HISS run on Ti2Co3Si (P63/mmc, hexagonal) finished: calculated electronic band gap = 0.00 eV
AM05 run on La2CuZn4Ga3 (C222) finished: density of electronic states g(E) within roughly 0.4 eV on either side of the Fermi level = 0.471 states/eV per atom
r2SCAN run on Mn3Fe3PtNi (P4mm, tetragonal), neutral Fe on the Ni site, 32-atom supercell finished: density of electronic states g(E) within roughly 0.4 eV on either side of the Fermi level = 0.659 states/eV per atom, spin polarisation in the vicinity of the Fermi level = -54.38 %
mBEEF run on RbAg3Se2 (P-3m1, trigonal), Br substitutional on Se, 1 out of 12 finished: calculated widest band gap in the vicinity of the Fermi level = 0.971 eV, calculated E_gap (HOMO-LUMO) = 0.496 eV
optB86b-vdW run on TiRhPdGa (I-4m2, tetragonal), Pb substitutional on Ga, 1 out of 8 (remark: doubtful: it includes the strain energy of another functional's geometry) finished: substitution energy = 1.81 eV
r2SCAN run on MgRh4In3 (I4/mmm, tetragonal), neutral Rh monovacancy, 32-atom supercell finished: density of electronic states g(E) within roughly 0.4 eV on either side of the Fermi level = 0.293 states/eV per atom
PET-OMat-S (machine-learned potential) run on WRh3 (Pmmn), (001) surface, 4.7 Å film finished: E_surf = 2.23 J/m²
r2SCAN run on LaRhNiSi2 (I-4m2, tetragonal) finished: unit-cell parameter a = 4.108 angstrom, c lattice constant = 10.08 angstrom, ρ_calc = 6.966 g/cm^3, mean nearest-neighbour distance = 2.542 angstrom, separation of the closest pair of atoms = 2.381 angstrom
MS-B86bl run on TiCrC (R3m), (11-20) surface, 5.9 Å film finished: E_vac − EF = 3.06 eV
r2SCAN+rVV10 run on wurtzite-stannite MgCu2SiSe4, Ni substitutional on Cu, 1 out of 8 finished: net spin magnetic moment per cell = 1 Bohr magnetons, max. atomic spin moment ms = 0.918 Bohr magnetons
r2SCAN run on Ca2RhIr3Sn4 (P-4m2, tetragonal), neutral Sn monovacancy (site 2 of 3), 30-atom supercell finished: density of electronic states g(E) within roughly 0.4 eV on either side of the Fermi level = 0.455 states/eV per atom
r2SCAN run on CrRh (P4/mmm, tetragonal), (110) face, thickness t = 5.5 Å finished: E_vac − EF = 4.51 eV
SevenNet-l3i5 (machine-learned potential) run on WPt3 (P63/mmc, hexagonal), Mo substitutional on W, 1 out of 6 finished: substitution energy = -0.12 eV
rVV10 run on Mo3VS4Te4 (Pm), Cl substituting for Te (site 3 of 4), 1 in 8 finished: density of electronic states g(E) within roughly 0.4 eV on either side of the Fermi level = 0.540 states/eV per atom
HSE06 run on Ba2SrO3 (Fddd, orthorhombic), S substitutional on O (site 1 of 2), 1 out of 12 finished: calculated widest band gap in the vicinity of the Fermi level = 3.736 eV, calculated E_gap (HOMO-LUMO) = 3.736 eV
r2SCAN run on C11b Cr2Al (I4/mmm), W substituting for Cr, 1 in 18 finished: substitution energy = 0.28 eV